Simulation summary

amorphous InGaZnO4, O atom (bonded to 2 Ga and 1 Zn; to 1 In, 2 Ga and 1 Zn without the defect; 2.75 Å from the defect) at an O vacancy holding one H (charge -1; as H on metal; the missing O was bonded to 1 In, 1 Ga and 1 Zn; nearest metals Zn at 1.7 Å, In at 1.9 Å, Ga at 2.3 Å, Ga at 2.6 Å and Ga at 3.1 Å)
functional: DFT (r2SCAN)
remark: not checked against measurements; a learned potential made the glass; it may ionize in a larger cell; metals trap two of the electrons, and in HSE06 such forms are almost never as stable as charge +1; without the cell's charged background, about 0.2 eV higher per unit of positive charge; with the core hole its sign may differ
O 1s binding energy shift without final-state effects, relative to the O average in the defect-free film: -0.13 eV
initial-state O 1s core-level binding energy shift relative to the same atom in the defect-free structure: 0.05 eV

indium gallium oxide (amorphous, 1 In per 2 Ga), O atom (bonded to 2 In and 1 Ga; 2.96 Å from the defect) at an O vacancy (charge +2; the missing O was bonded to 1 In and 2 Ga; nearest metals In at 2.4 Å, Ga at 2.5 Å, Ga at 2.6 Å, Ga at 2.8 Å and Ga at 3.2 Å)
functional: DFT (r2SCAN)
remark: not checked against measurements; a learned potential made the glass; includes a lasting rearrangement of the glass; without the cell's charged background, about 0.2 eV higher per unit of positive charge; with the core hole its sign may differ
O 1s binding energy shift without final-state effects, relative to the O average in the defect-free film: -0.14 eV
initial-state O 1s core-level binding energy shift relative to the same atom in the defect-free structure: 0.18 eV

gallium zinc oxide (amorphous, 5 Ga per 1 Zn), O atom (neighbours Ga at 1.83 Å (which has 4 O), Ga at 1.88 Å (4 O), Ga at 1.99 Å (6 O); 2.36 Å from the defect) at interstitial H (charge -1; as H on metal; nearest metals Zn at 1.6 Å, Ga at 1.7 Å, Ga at 3.0 Å, Ga at 3.1 Å and Ga at 3.6 Å)
functional: DFT (r2SCAN)
remark: not checked against measurements; a learned potential made the glass; usually not the lowest form at this charge; without the cell's charged background, about 0.2 eV higher per unit of positive charge; with the core hole its sign may differ
O 1s binding energy shift without final-state effects, relative to the O average in the defect-free film: -0.41 eV
initial-state O 1s core-level binding energy shift relative to the same atom in the defect-free structure: -0.80 eV

amorphous In-Ga oxide (In:Ga = 2:1), O atom (bonded to 1 In and 2 Ga; 2.74 Å from the defect) at interstitial H (charge -1; as a hydroxyl; nearest metals In at 2.5 Å, Ga at 2.6 Å, In at 2.6 Å, In at 2.7 Å and In at 3.3 Å)
functional: DFT (r2SCAN)
remark: not checked against measurements; a learned potential made the glass; metals trap two of the electrons, and in HSE06 such forms are almost never as stable as charge +1; without the cell's charged background, about 0.2 eV higher per unit of positive charge; with the core hole its sign may differ
O 1s binding energy shift without final-state effects, relative to the O average in the defect-free film: 0.38 eV
initial-state O 1s core-level binding energy shift relative to the same atom in the defect-free structure: -0.13 eV